Calculated properties

r2SCAN+rVV10 predicts that monoclinic P21/c Hf₀.₅Zr₀.₅O₂ (clamped to the polar phase's (111) plane at -2% biaxial strain, in its own lowest orientation, one quasi-random Hf16Zr16O64 cell) (remark: the monoclinic phase is strongly distorted) has a mean Bader charge on Hf atoms of 2.73 e, a mean Bader charge on Zr atoms of 2.69 e and a mean Bader charge on O atoms of -1.35 e. r2SCAN+rVV10 predicts that monoclinic P21/c HfO₂ (clamped to the polar phase's (001) plane at -3% biaxial strain, in its own lowest orientation) has a mean Bader charge on Hf atoms of 2.71 e and a mean Bader charge on O atoms of -1.36 e. r2SCAN+rVV10 gives undoped tetragonal HfO₂ (P42/nmc) with charge-uncompensated vacancies on 3.12% of O sites (clamped to the polar phase's (111) plane at +2% biaxial strain, in its own lowest orientation, Hf32O62 cell) (remark: the tetragonal cell is distorted, and is tetragonal only on average) a mean Bader charge on Hf atoms of 2.66 e and a mean Bader charge on O atoms of -1.37 e.